DFT results

r2SCAN predicts that tetragonal Ti-Nb-Mo-Al compound TiNbMoAl (space group P4mm) has a 3d orbital population per Ti atom (occupied states) of 2.8, a centre of gravity of the occupied Ti 3d states with respect to the Fermi energy of -1.74 eV, a 4d orbital population per Nb atom (occupied states) of 4.3, a centre of gravity of the occupied Nb 4d states with respect to the Fermi energy of -2.15 eV, a 4d orbital population per Mo atom (occupied states) of 5.3 and a centre of gravity of the occupied Mo 4d states with respect to the Fermi energy of -2.04 eV. r2SCAN gives monoclinic yttrium titanium silicide Y2Ti3Si4 (space group P2_1/c) an average Bader volume of Y of 15.1 Å3, an average Bader volume of Ti of 11.7 Å3 and an average Bader volume of Si of 23.9 Å3. r2SCAN predicts that orthorhombic Ba-Pd-Pt compound Ba4Pd3Pt (space group Pmm2) has an interband contribution to ε_2 at 0.5 eV of 31, an interband contribution to ε_2 at 0.75 eV of 24, an interband contribution to ε_2 at 1 eV of 23, an interband contribution to ε_2 at 1.25 eV of 22, an interband contribution to ε_2 at 1.5 eV of 16 and an interband contribution to ε_2 at 2 eV of 11. r2SCAN gives Al6Am4O12Se (space group I-43m) a calculated bandgap of 0.53 eV. r2SCAN+U+rVV10 predicts that monoclinic rubidium vanadium chloride Rb3VCl6 (space group C2/c) has a 4p orbital population per Rb atom (occupied states) of 6.0, an occupied Rb 4p band centre relative to the VBM of -9.40 eV, a 3d orbital population per V atom (occupied states) of 3.4, an occupied V 3d band centre relative to the VBM of -1.78 eV, a 3p orbital population per Cl atom (occupied states) of 5.6 and an occupied Cl 3p band centre relative to the VBM of -2.11 eV. r2SCAN gives tetragonal Nb-Cr-Pt compound NbCrPt6 (space group P4/mmm) an elastic constant C11 of 346 GPa, an elastic constant C12 of 199 GPa, an elastic constant C13 of 198 GPa, an elastic constant C33 of 346 GPa, an elastic constant C44 of 128 GPa and an elastic constant C66 of 135 GPa. r2SCAN predicts that orthorhombic copper manganese tin selenide CuMnSn2Se5 (space group Cmc2_1) has an average Bader volume of Cu of 14.0 Å3, an average Bader volume of Mn of 11.3 Å3, an average Bader volume of Sn of 22.5 Å3 and an average Bader volume of Se of 28.1 Å3. r2SCAN+rVV10 gives K5Te3 (space group I4/m) a bulk modulus B_0 of 18 GPa.